Task: estimate the DFT (PBE) result for Mg3ZnO4 (Pm-3m) (+2% biaxial strain in the (001) plane).
Answer: energy relative to the unstrained cell 5.959 meV/atom and mean in-plane stress, positive in tension 4.897 GPa

Q: What does MACE-MPA-0 (machine-learned potential) give for Fe14CoNi (Cmmm) (-1% biaxial strain in the (001) plane)?
A: The energy relative to the unstrained cell is 2.894 meV/atom and the mean in-plane stress, positive in tension is -3.983 GPa.

Q: What does MACE-MPA-0 (machine-learned potential) give for FePtNi6 (P4/mmm, no. 123) (+2% [110] uniaxial strain)?
A: The energy relative to the unstrained cell is 3.491 meV/atom and the uniaxial stress, positive in tension is 4.595 GPa.

Q: What does PBE+rVV10L give for hexagonal ZnSe (+2% (0001) biaxial strain) (remark: doubtful: it includes the strain energy of another functional's geometry)?
A: The energy relative to the unstrained cell is -2.917 meV/atom.

Task: estimate the GFN1-xTB (tight binding) result for Al3PAs2 (P3m1) (+1.5% shear strain between [11-20] and [0001]).
Answer: energy relative to the unstrained cell 0.398 meV/atom and shear stress 0.398 GPa

Task: estimate the MACE-MPA-0 (machine-learned potential) result for Zr3Fe4Sb2 (P-62m, no. 189) ([11-20] axis strained by +4.5%, remaining dimensions unchanged).
Answer: energy relative to the unstrained cell 16.99 meV/atom and uniaxial stress, positive in tension 6.410 GPa

Q: What does DFT (r2SCAN) give for Ag3Cu4Al3 (P3m1, no. 156) (+3% (0001) biaxial strain) (remark: doubtful)?
A: The energy relative to the unstrained cell is 13.75 meV/atom.

Q: What does MACE-MPA-0 (machine-learned potential) give for La2CoAlO6 (P4/mmm, no. 123) (+1% (100) biaxial strain)?
A: The energy relative to the unstrained cell is 2.281 meV/atom and the mean in-plane stress, positive in tension is 3.142 GPa.

Task: estimate the PET-OMat-S (machine-learned potential) result for ordered Ga1.5Al0.5O3 (Cm, no. 8) (+0.8% (001) biaxial strain).
Answer: energy relative to the unstrained cell 1.516 meV/atom and mean in-plane stress, positive in tension 2.764 GPa

Task: estimate the GFN1-xTB (tight binding) result for SnGeSi4 (P-1) (-1% uniaxial strain along [010]).
Answer: energy relative to the unstrained cell 0.791 meV/atom and uniaxial stress, positive in tension -1.055 GPa

Task: estimate the MACE-MPA-0+D3(BJ) (machine-learned potential) result for ZrSe2 (P-3m1, no. 164) (+1% [1-100] uniaxial strain).
Answer: energy relative to the unstrained cell 0.781 meV/atom and uniaxial stress, positive in tension 1.010 GPa

Q: What does DFT (PBEsol) give for ordered BaZr0.5Ti0.5O3 (P4/mmm, no. 123) (-3% [110] uniaxial strain)?
A: The energy relative to the unstrained cell is 11.95 meV/atom and the uniaxial stress, positive in tension is -9.672 GPa.

Task: estimate the DFT (PBE) result for ordered Ge1.5Sn1.5N4 (Pm, no. 6) (+1% [001] uniaxial strain).
Answer: energy relative to the unstrained cell 0.348 meV/atom and uniaxial stress, positive in tension 1.003 GPa

Task: estimate the DFT (PBE) result for perovskite CsCdF3 (sheared by +1.2% between the [001] and [110] axes).
Answer: energy relative to the unstrained cell 0.174 meV/atom and shear stress 0.244 GPa

Task: estimate the MACE-MPA-0 (machine-learned potential) result for defect chalcopyrite HgGa2S4 (+0.5% (001) biaxial strain).
Answer: energy relative to the unstrained cell 0.158 meV/atom and mean in-plane stress, positive in tension 0.209 GPa

Task: estimate the PET-MAD-S 1.6 (machine-learned potential) result for LiYAgP2 (Pmmm) (+2% uniaxial strain along [010]).
Answer: energy relative to the unstrained cell 1.095 meV/atom and uniaxial stress, positive in tension 0.842 GPa